Computed values

compound; case; functional; remark; Bader charge of Ta (ground state) [e]; Bader charge of Ta (with the core hole, counting its charge) [e]
adsorbate-free cubic-phase TaN(100) with structural distortion; "surface Ta atom (bonded to 4 N, and to C of the adsorbate; 0.7 Å below the adsorbate-free surface's top heavy atom; one of 2 alike) beside reacted CF2 (split into C (on N and Ta) and 2 × F (on Ta)), θ = 0.65 nm⁻²"; r2SCAN on r2SCAN+rVV10 geometries; "the thin slab distorts; the surface is metastable, as it has a lower form; other products may be lower"; 1.75; 1.22
bare Ta(110); "surface Ta atom (bonded to 10 Ta, and to 2 Si of the adsorbate; level with the adsorbate-free surface's top heavy atom) beside the adsorbed product of the step Si2H6 → SiH3* + SiH3*, coverage 0.81 per nm²"; r2SCAN on r2SCAN+rVV10 geometries; the product may have lower forms; 0.27; -0.57